MACE-MPA-0 (machine-learned potential) gives trigonal Ni2HfLaGe2 (space group P-3m1) (remark: without LO-TO splitting) a highest-frequency Γ mode without LO–TO splitting of 213 cm-1.
HSE06 predicts that orthorhombic Mg3HgTe2Se2 (space group Cmm2) has a theoretical band-gap energy of 1.86 eV.
WC gives hexagonal CuNiCaSi (space group P63mc) a DOS near EF (about ±0.2 eV) of 0.408 states/eV per atom.
r2SCAN predicts that tetragonal AlFe2 (space group I4/mcm) has an E_f of 0.11 eV/atom.
r2SCAN gives trigonal LuCaNaF6 (space group P3) (remark: without LO-TO splitting) a highest-frequency Γ mode without LO–TO splitting of 443 cm-1.
r2SCAN predicts that HgRhF6 (space group R-3) (remark: without LO-TO splitting) has a highest-frequency Γ mode without LO–TO splitting of 584 cm-1.
PBEsol predicts that monoclinic TlKRb2Br4 (space group P2/m) (remark: doubtful: two programs disagree under PBEsol) has a directionally averaged hole effective mass (harmonic mean) of 1.716 mₑ.
r2SCAN+rVV10 predicts that rhombohedral InSc2C (space group R3m) has an E_f of -0.70 eV/atom.